TaZn8 (space group I4/mmm), (110) surface, 11.6 Å film by hybrid DFT (HSE06) → E_vac − E_F 4.17 eV
trigonal Bi₂CsNa₅ (space group P3m1), (11-20) facet, 8.2 Å film by DFT-PBEsol (remark: doubtful) → E_vac − E_F 2.99 eV
hexagonal CNbRuZr (space group P-6m2), (11-20) facet, 4.7 Å film by DFT-PBEsol → E_vac − E_F 3.69 eV
Y5PtS4 (space group I4/mmm), (100) surface, 7.8 Å film by DFT (r2SCAN) → E_vac − E_F 2.97 eV
CaSc4Pd5, (110) film, about 9 Å thick (on the ordered crystal's own axes), with La for the outermost Ca by mBEEF → E_vac − E_F 3.35 eV
trigonal Co₂Ga₂Sn (space group P-3m1), (0001) facet, 9.7 Å film by DFT (r2SCAN) → E_vac − E_F 4.81 eV
trigonal PtSn₆Sr₂ (space group P-3m1), (0001) facet, 12.0 Å film by DFT (r2SCAN) (remark: doubtful: the cells may differ in a second way, such as a distortion that only some of them made, so their differences needn't come from the stated change) → E_vac − E_F 4.32 eV
hexagonal NiSn₅Y₃ (space group P-62m), (10-10) facet, 6.6 Å film by r2SCAN+rVV10 → E_vac − E_F 3.25 eV
Hf₂S₂Se₄Ti, Bi substituting for S in a sheet, 1 in 6 by hybrid DFT (HSE06) (remark: doubtful) → E_vac − E_F 5.43 eV
tetragonal SbSc₂Te (space group P4/mmm), (1 1 0) facet, 8.7 Å film by hybrid DFT (HSE06) → E_vac − E_F 3.36 eV
Ag3TeSe4 (space group Pmn21), (010) surface, 14.5 Å film by hybrid DFT (HSE06) → E_vac − E_F 5.71 eV
rhombohedral AuCu₂Sn₄ (space group R-3m), (10-11) facet, 11.2 Å film by r2SCAN+D3(BJ) → E_vac − E_F 4.32 eV